DFT results

| Compound | Symmetry | Case | Theory | Remark | Result |
|---|---|---|---|---|---|
| LaZn<sub>2</sub> | P6<sub>3</sub>/mmc | - | r2SCAN meta-GGA | - | density 7.17 g/cm³; energy above competing phases 50 meV/atom; cohesive energy 2.64 eV/atom; states at Fermi level 0.46 per eV per atom |
| BaPd<sub>2</sub>O<sub>3</sub> | I4<sub>1</sub>/amd | - | r2SCAN meta-GGA | - | net moment 0.00 μB per atom |
| LiMgGa | P4/nmm | (111) facet | r2SCAN meta-GGA | perhaps lowered by a distortion | surface energy 0.53 J/m² |
| Cd<sub>2</sub>ZnAs<sub>2</sub> | I4<sub>1</sub>/acd | - | r²SCAN+rVV10 | - | volume 23.6 Å³ per atom |
| DyCoGa5 | P4/mmm | - | phonons alone in r²SCAN, at 300 K | - | mean free path of electrons at 300 K 12.5 nm |
| AgBi<sub>4</sub>Rh<sub>7</sub>SnSe<sub>11</sub> | R3 | temperature: 300 | Boltzmann equation in PET-MAD, on a structure that the potential relaxed and DFT didn't | - | mean lattice thermal conductivity at 300 K by the Boltzmann equation in a learned potential 3.71 W/(m K); lattice thermal conductivity in its best direction at 300 K by the Boltzmann equation in a learned potential 3.83 W/(m K); lattice thermal conductivity in its worst direction at 300 K by the Boltzmann equation in a learned potential 3.64 W/(m K); ratio of the best direction's lattice thermal conductivity to the worst's at 300 K by the Boltzmann equation in a learned potential 1.05; mean lattice thermal conductivity with one isotope of each element at 300 K by the Boltzmann equation in a learned potential 3.73 W/(m K); mean width of the phonons, as a share of their frequency, at 300 K by the Boltzmann equation in a learned potential 0.69 % |
| ordered AlSb<sub>0.5</sub>As<sub>0.5</sub> | I-42d | - | HSE06 hybrid DFT | - | net moment 0.00 μB per atom |
| Sn<sub>2</sub>GeOsS<sub>4</sub> | P1 | - | r2SCAN meta-GGA | - | calculated band gap 1.38 eV |
| Sr3BN3 | P4/mmm | - | r2SCAN meta-GGA | - | density 4.27 g/cm³; energy above competing phases -38 meV/atom; cohesive energy 4.82 eV/atom |
| V<sub>3</sub>W | R-3m | (13-41) facet | DFT (PBEsol) | - | surface energy 3.19 J/m² |
| Pb<sub>2</sub>FeRuO<sub>6</sub> | I4mm | (110) facet | r2SCAN meta-GGA | - | surface energy 0.86 J/m² |
| C10H17 | P-1 | - | HSE06+D3 | - | energy of formation -0.14 eV per atom |
| NiCu<sub>2</sub>Al<sub>6</sub> | I4/mmm | - | r2SCAN meta-GGA | - | resistivity at 300 K 4.9 μΩ cm |
| PtIr2TeSe5 | Pnma | - | HSE06 hybrid DFT | - | calculated band gap 0.48 eV |
| LuSe<sub>2</sub> | Immm | - | vdW-DF-cx | - | density 8.15 g/cm³; energy above competing phases 30 meV/atom; states at Fermi level 0.32 per eV per atom |
| Nb<sub>2</sub>B<sub>2</sub>C | R-3m | - | r2SCAN meta-GGA | - | shear modulus 200 GPa; Young's modulus 492 GPa |